Computed values

| crystal | symmetry | case | theory | remark | result |
|---|---|---|---|---|---|
| WTaS₂Se₂ | P6̄m2 | - | PBE+D3(BJ) | doubtful | density of states within about 0.4 eV of the Fermi energy 0.387 states/eV per atom |
| TaBiBa₂O₆ | I4/m | - | PBE | - | lattice constant a 6.081 Å; lattice parameter c 8.741 Å |
| TiMoS2Se2 | P3m1 | neutral Mo-on-Ti antisite, 24-atom cell, from the pure elements | rev-vdW-DF2 | doubtful: it includes the strain energy of another functional's geometry | E_f 1.58 eV |
| In₃NPSb | P3m1 | neutral phosphorus-on-antimony antisite defect (P_Sb), supercell size: 24 atoms | PBEsol | - | mean outward relaxation of the nearest neighbours around the defect -0.199 Å; displacement d_max of the most displaced host atom 0.345 Å |
| MoN | P63/mmc | O substituting for N, 1 in 16 | MS2 | doubtful: it includes the strain energy of another functional's geometry | substitutional energy -0.59 eV |
| AuAg₃ | - | (111)-oriented film, roughly 9 Å in thickness, outermost Au sites occupied by Al | PBEsol | - | electron work function 4.74 eV |
| MoSeTe | P6̄m2 | arsenic on the selenium site (As_Se), 1 in every 8 substituted | PBE+D3(BJ) | - | lattice constant a 3.396 Å; lattice parameter c 12.94 Å; mean dopant-site bond length (CN = 3) 2.550 Å; change in average atomic volume -1.355 % |
| ordered PbS₀.₆Te₀.₄ | R3̄m | - | PET-MAD-S 1.6 (machine-learned potential) | - | cell volume per atom 29.9 Å³/atom |